DFT results

Task: estimate the PET-OMAD-S (machine-learned potential) result for antifluorite Mg2Sn in Fm-3m (at 0.5 GPa).
Answer: longitudinal speed of sound in a polycrystal 4.520 km/s, transverse speed of sound in a polycrystal 2.452 km/s and elastic Debye temperature 277.7 K
As measured, Mg2Sn (Fm-3m) at ambient pressure has a Debye temperature of 240 K.